According to DFT-PBEsol, LiNaNb<sub>2</sub>O<sub>6</sub> (#146) has a direction-averaged hole mass m<sub>h</sub> (harmonic mean) of 2.598 m_e.

According to DFT-r2SCAN, WMoO6 (Amm2) (+3% uniaxial strain along [010], other dimensions held) (remark: doubtful) has a direction-averaged hole mass m<sub>h</sub> (harmonic mean) of 1.684 m_e.

At the r2SCAN+rVV10 level, MoS<sub>2</sub>Se<sub>2</sub>W (#8) (ε<sub>biax</sub> = +1.5% in the (100) plane, all other strains zero) shows a direction-averaged hole mass m<sub>h</sub> (harmonic mean) of 0.730 m_e.

At the mBJ level, In2YAlN4 (P1) (remark: doubtful) shows a direction-averaged hole mass m<sub>h</sub> (harmonic mean) of 1.645 m_e.